First-principles data

Calculations on InGaZnO₄ (R3m) containing 3.1×10²¹ cm⁻³ of Pb_Zn defects (25% of Zn sites) (crystal with separate Ga and Zn layers, neutral dopants in a periodic supercell, undoped r2SCAN lattice parameters, C_s site symmetry, without SOC) with HSE06 on r²SCAN geometries (remark: not checked against measurements; the host is distorted throughout the cell) yield a theoretical mean height above the valence band edge of the impurity band in the forbidden gap of 2.04 eV, a theoretical lower edge of the impurity band (IB) in the bandgap relative to E_V of 1.27 eV, a theoretical in-gap impurity band top (VBM = 0) of 2.27 eV, an in-gap impurity band (IB) occupancy of 100 %, a projection of the in-gap impurity band onto the Pb atom of 33 % and a weight of the in-gap impurity band on the neighbors of Pb of 53 %.
With HSE06 on r²SCAN geometries, we obtain for a Ga atom (neighbours O at 1.81, 1.85, 1.98 and 1.98 Å; nearest metal In at 2.90 Å; 4.48 Å from the defect) at an O vacancy holding one H (charge 0; as H on metal; the missing O was bonded to 1 In and 2 Ga; nearest metals Ga at 1.7 Å, Ga at 1.9 Å, Ga at 3.0 Å, Ga at 3.2 Å and In at 3.3 Å) in amorphous indium gallium oxide with an atomic In:Ga ratio of 1:2 (remark: a learned potential made the glass; it may ionize in a larger cell; this form is never the stable one in HSE06) a s-channel spin population in the atom's projector augmented-wave sphere of 0.057 electrons, a p contribution to the atom's net spin in its projector augmented-wave (PAW) sphere of 0.064 electrons and a local d spin magnetization in the PAW sphere of 0.014 electrons.
Calculations on a pair made of boron at the gallium position and manganese at the gallium position in wurtzite GaN in No. 186 (charge -1, spin 5/2, about C1 symmetry, nucleus: N with 3 Ga at 1.91 Å and 1 Mn at 2.08 Å, 2.08 Å from the atom with the most spin) with DD-PBE0 on HSE06 geometries yield an isotropic part of the nitrogen-14 hyperfine tensor of 1.62 MHz, a dipolar hyperfine coupling T of ¹⁴N (A∥ = A_iso + 2T) of 0.36 MHz, a ¹⁴N NQCC of -1.54 MHz and a spin density integrated over the atom's Voronoi cell of 0.071 electrons.
With PBEsol, we obtain for the band of the N-H stretch of NH bonded to two Si (2 modes per cell) at the reacting site after the step N-H* + HfCl4 → N-HfCl3* + HCl on β-Si₃N₄(101̄0) with 4.5 NH₂/nm² and 4.5 NH/nm² (lateral cell size 1.3 nm²) (remark: the product may have lower forms) an average bond length for the stretching mode of 1.022 angstrom.
With r²SCAN on HSE06 geometries, we obtain for tin at the hafnium position in hafnon (HfSiO₄) (charge +1, spin 1/2, about C1 symmetry, nucleus: Si with 4 O at 1.61 to 1.66 Å, 2.94 Å from the atom with the most spin) (remark: the isotropic part lacks core polarization) a ²⁹Si a_iso of 13.6 MHz and an A_dip(²⁹Si) (A∥ = A_iso + 2A_dip) of -0.51 MHz.
Calculations on a pair made of an arsenic-on-gallium antisite defect and boron at the gallium position in zincblende GaAs (charge +1, spin 1/2, about Cs symmetry, nucleus: As with 1 B at 2.13 Å, 2 Ga at 2.51 Å and 1 As at 2.65 Å, with the most spin) with r²SCAN on HSE06 geometries yield a ⁷⁵As nuclear quadrupole coupling constant of 95.2 MHz and a spin density integrated over the atom's Voronoi cell of 0.264 electrons.
With HSE06//r²SCAN+rVV10, we obtain for diamond(100)-(2×1), with one H on each dimer atom, after replacing 7.9 H per nm² by Cl (lateral cell area of 1.01 nm²) (remark: r2SCAN+rVV10 missed its lab check on level shifts) a VBM of the upper half of the slab vs. vacuum of -7.08 eV and a lowest unoccupied state in the upper half of the slab, referenced to the vacuum level of -1.22 eV.
Calculations on solid Mg(C7H19Si2)2(C4H10O) (C7H19Si2 has SMILES C[Si](C)(C)[CH-][Si](C)(C)C, C4H10O has SMILES CCOCC) (molecular crystal, C2221, Z = 2 (primitive cell)) with PBE0-D4//rev-vdW-DF2 (remark: the same calculation in rev-vdW-DF2 missed its lab check on differences between like compounds) yield a sublimation energy at 0 K without ZPE of 132.6 kJ/mol, a subl. enthalpy (298 K, ΔE_static − 2RT approximation) of 127.6 kJ/mol and a static sublimation energy (D4 dispersion term only) of 140.2 kJ/mol.
With r²SCAN with a full core hole, we obtain for an O atom (of a hydroxyl; neighbours Zn at 2.14 Å (which has 5 O), In at 2.17 Å (6 O), In at 2.22 Å (6 O); H at 0.980 Å; 0.98 Å from the defect) at interstitial H (charge +1; as a hydroxyl; nearest metals In at 2.6 Å, In at 2.6 Å, Zn at 2.7 Å, Zn at 2.8 Å and Zn at 3.0 Å) in amorphous indium zinc oxide with an atomic In:Zn ratio of 2:1 (smeared by 1 eV, energy axis anchored to the peak position measured for ZnO) (remark: not checked against measurements; a learned potential made the glass; includes a lasting rearrangement of the glass) a maximum cross-section σ_max of the 1st of 2 O K-edge absorption peaks of 1.43 Mb and an O K-edge XANES peak height (absolute cross section, 2nd of 2 peaks) of 0.82 Mb.
Calculations on B on Si's site next to Mg on Si's site in 4H-SiC in P63mc (on the quasi-cubic site of Si and the quasi-cubic site of Si, net spin 3 μB at charge 0 and 2 μB at charge -1, in a metastable form at charge -1) with DD-r²SCAN + one-dimensional multiphonon theory with HSE06 coupling (remark: the spin is unsure; the carrier changes its orbital on the way; such values missed their lab check badly, and real capture can be far faster) yield a direct multiphonon hole capture cross-section at 300 K, charge state -1 of 4.7e-15 cm².
With RPBE//rev-vdW-DF2, we obtain for the reaction Si3H8* → SiH3SiH2* + SiH3* on Si-terminated tetragonal WSi2(112) precovered with 9.6 CO per nm² (1.24 nm² cell) (remark: the surface itself rearranges; the layer rearranges into a lower form than its reference; the layer has a lower arrangement that the search missed; counts from the reactant's rearranged layer; the search may have missed a lower arrangement of the layer; may include a further rebuilding of the surface; the layer is metastable; a lower path may have been missed; no saddle, and the path may rise further; the reactant is unbound in this method, so this means little) an energy of the highest point on the proposed path relative to the adsorbed reactant of 3.04 eV.
With DD-PBE0 on HSE06 geometries, we obtain for a pair made of a substitutional boron impurity and a substitutional tellurium impurity in diamond cubic Si in No. 227 (charge 0, spin 1/2, about Cs symmetry, nucleus: Si with 4 Si at 2.35 to 2.36 Å, 5.78 Å from the atom with the most spin, mean of 4 alike) (remark: the cell is far too small for this state; sensitive to the k-mesh; the isotropic part lacks core polarization) a ²⁹Si a_iso of -18.6 MHz and an A_dip(²⁹Si) (A∥ = A_iso + 2A_dip) of -0.26 MHz.
Calculations on the Si-Si bond oxidation of SiH₃-SiH₃ (silicon cluster model) by Cl₂ in aqueous solution (3 additional explicit water molecules, 1 M etchant, single-step oxidation) with r²SCAN-D4/SMD//B3LYP-D4 (remark: this method missed its lab check) yield an activation free energy at 25 °C (largest rise from the reactants or any earlier minimum) of 77.8 kJ/mol and a log10 of the Eyring rate constant per bond (s⁻¹) at 25 °C and 1 M etchant of -0.8.
With r²SCAN+rVV10, we obtain for W on Hf's site beside a vacancy of S in free-standing monolayer 1T-HfS2 (remark: an unsure charge correction; such values missed their lab check) an ε(−1/−2) − E_v of 2.22 eV, an E_c − ε(−1/−2) of -0.59 eV and a (-1/-2) charge transition level relative to the vacuum level of -4.49 eV.
With HISS, we obtain for a pair made of titanium at the hafnium position and hydrogen at an interstitial site in monoclinic HfO₂ (net spin moment: 1 μB for charge -2, 2 μB for charge -3) (remark: the pair isn't bound at some charges; this method missed its lab check) an ε(−2/−3) − E_v of 6.06 eV and an E_c − ε(−2/−3) of 0.52 eV.
Calculations on Hf on Ga's site next to interstitial O in beta-Ga2O3 in C2/m (charge 0, spin 1/2, on the Ga site with 6 O at a mean 2.00 Å, about C1 symmetry, nucleus: O with 1 Ga at 2.00 Å, 2 O at 2.05 to 2.20 Å and 1 Hf at 2.08 Å, part of the defect and with the most spin) with PBEsol on HSE06 geometries (remark: this charge is never the stable one) yield an isotropic ¹⁷O hyperfine constant A_iso of -22.2 MHz, a ¹⁷O anisotropic hfi parameter (A∥ − a)/2 of -89.0 MHz, a ¹⁷O nuclear quadrupole coupling e²Qq/h of -6.47 MHz and a spin density integrated over the atom's Voronoi cell of 0.534 electrons.